Simulation summary

crystal; system; method; remark; result
wurtzite Zn0.67Mg0.33O(0001) film sandwiched between Al-terminated CoAl(001) electrodes under short-circuit conditions; 8 cation planes thick, ordered alloy with zigzag chains of the rarer cation, CsCl-type CoAl strained to fit the film, single domain, planes counted from the interface that the polarization points away from; r2SCAN+rVV10; "not checked against measurements; an interface reacted"; "out-of-plane polar displacement of cations relative to anions in cation layer 7 0.58 angstrom; out-of-plane polar displacement of cations relative to anions in cation layer 8 -0.03 angstrom"
wurtzite Al0.67Sc0.33N(0001) film sandwiched between Ti-terminated TiN(111) electrodes under short-circuit conditions; 8 cation planes thick, ordered alloy with zigzag chains of the rarer cation, rock-salt TiN strained to fit the film, abrupt single-domain model, polarized from bottom to top, with one added N atom in the layer of cation plane 6 from the bottom, one per 55 Å², neutral cell, planes counted from the interface that the polarization points away from; r2SCAN+rVV10; "not checked against measurements; the electrode is strained by up to 5.6%"; "out-of-plane polar displacement of cations relative to anions in cation layer 7 0.44 angstrom; out-of-plane polar displacement of cations relative to anions in cation layer 8 0.49 angstrom"
a shorted capacitor of tetragonal (P4mm) PbTiO3 (001) between Al(001) electrodes; 16 cation planes thick, ending in TiO2 below and PbO above, fcc Al strained to fit the film, abrupt single-domain model, polarized away from the top interface, planes counted from the interface that the polarization points away from; r2SCAN+rVV10; "not checked against measurements; an electrode reconstructed"; "out-of-plane polar displacement of cations relative to anions in cation layer 7 0.34 angstrom; out-of-plane polar displacement of cations relative to anions in cation layer 8 0.26 angstrom; out-of-plane polar displacement of cations relative to anions in cation layer 9 0.33 angstrom; out-of-plane polar displacement of cations relative to anions in cation layer 10 0.25 angstrom; out-of-plane polar displacement of cations relative to anions in cation layer 11 0.30 angstrom; out-of-plane polar displacement of cations relative to anions in cation layer 12 0.21 angstrom"
wurtzite Al0.67Sc0.33N(0001) film sandwiched between Ta-terminated TaN(111) electrodes under short-circuit conditions; 8 cation planes thick, ordered alloy with zigzag chains of the rarer cation, rock-salt TaN strained to fit the film, abrupt single-domain model, polarized from bottom to top, with one N moved from the film's outermost layer into the electrode at the top interface, one per 55 Å², neutral cell, planes counted from the interface that the polarization points away from; r2SCAN+rVV10; "not checked against measurements; the electrode is strained by up to 5.4%; an electrode reconstructed; the defect may be spread over several sites"; "out-of-plane polar displacement of cations relative to anions in cation layer 7 0.49 angstrom; out-of-plane polar displacement of cations relative to anions in cation layer 8 0.47 angstrom"